Calculated properties

crystal	case	theory	remark	q_IAO(C) in the ground state [e]
4H-SiC with SiO2 films on its polar faces (model 4)	C atom (bonded to 3 C at 1.51 to 1.53 Å; 0.8 Å from the defect's centre; 1.2 Å into the 4H-SiC from the interface at the Si face (0001) of 4H-SiC) at a regular C-C bond (charge +2; 1.2 Å into the 4H-SiC from the interface at the Si face (0001) of 4H-SiC) in a stack	HSE	one small model of the interface; a bond of the stack has broken	0.24